DFT results

Within r2SCAN+rVV10, Li5I4Br (P3m1) is found to have an average QTAIM atomic volume of Li of 4.1 Å^3, an average QTAIM atomic volume of I of 58.2 Å^3 and an average QTAIM atomic volume of Br of 48.8 Å^3.
monoclinic Ni2BaS4 (No. 11) was studied in r²SCAN, where its average QTAIM atomic volume of Ba equals 25.8 Å^3, its average QTAIM atomic volume of Ni equals 13.6 Å^3 and its average QTAIM atomic volume of S equals 22.4 Å^3.
Within r²SCAN, rhombohedral AuF3 (No. 167) is found to have an average QTAIM atomic volume of Au of 14.9 Å^3 and an average QTAIM atomic volume of F of 15.5 Å^3.
monoclinic Au5La4Ge2 (No. 10) was studied in r²SCAN, where its average QTAIM atomic volume of La equals 22.2 Å^3, its average QTAIM atomic volume of Au equals 28.1 Å^3 and its average QTAIM atomic volume of Ge equals 22.9 Å^3.